First-principles data

HISS run on interstitial H near the amorphous-SiO2-on-amorphous-InGaZnO4 interface (model 2), 0.8 Å deep in the amorphous InGaZnO4 measured from interface #2, number of bonds: 1 to O for charge +1 e, 1 to Ga and 1 to In for charge -1 e (remark: one site in one model; one charge is only metastable; the glass itself may hold the carrier; its depth differs with its charge; the same calculation in HSE06 missed its lab check) finished: +1/-1 trap level above the valence band edge of amorphous InGaZnO4 = 4.06 eV
r2SCAN run on an O vacancy near the interface of amorphous Al2O3 on amorphous InGaZnO4, 2.0 Å into the amorphous Al2O3 from interface 2 (remark: one site in one model; one charge is only metastable; a lower structure may be missing; the same calculation in HSE06 missed its lab check) finished: +2/+1 trap level above the valence band edge of amorphous InGaZnO4 = 3.86 eV, +2/0 trap level above the valence band edge of amorphous InGaZnO4 = 2.96 eV
HISS run on oxygen vacancy near the a-HfO2/a-InGaZnO4 interface, a-HfO2 side of interface 1, d = 1.1 Å (remark: one site in one model; one charge is only metastable; the same calculation in HSE06 missed its lab check) finished: +1/0 trap level above the valence band edge of amorphous InGaZnO4 = 4.74 eV